Simulation summary

| formula | symmetry | functional | result |
|---|---|---|---|
| half-Heusler TaRuSb | - | PBEsol | PBEsol (∂P/∂T)_V at 300 K 3.30 MPa/K |
| niobium tin carbide MAX phase | P63/mmc | PBEsol | PBEsol (∂P/∂T)_V at 300 K 3.61 MPa/K; magnitude of the average linear CTE at 300 K from PBEsol 6.9 10⁻⁶/K |
| TaB | I41/amd | PBEsol | PBEsol (∂P/∂T)_V at 300 K 4.47 MPa/K; magnitude of the average linear CTE at 300 K from PBEsol 5.0 10⁻⁶/K |
| NaSbTe2 | R-3m | PBEsol | PBEsol (∂P/∂T)_V at 300 K 2.03 MPa/K |
| Ta2CrB2 | P4/mbm | PBEsol | PBEsol (∂P/∂T)_V at 300 K 4.32 MPa/K; magnitude of the average linear CTE at 300 K from PBEsol 4.9 10⁻⁶/K |
| MoBeB | I41md | PBEsol | PBEsol (∂P/∂T)_V at 300 K 4.98 MPa/K |
| NaHgBi | F-43m | PBEsol | PBEsol (∂P/∂T)_V at 300 K 2.43 MPa/K; PBEsol adiabatic pressure derivative of temperature (∂T/∂p)_S at 300 K 14.2 K/GPa |
| TaP | I41md | PBEsol | PBEsol (∂P/∂T)_V at 300 K 3.31 MPa/K; magnitude of the average linear CTE at 300 K from PBEsol 5.1 10⁻⁶/K |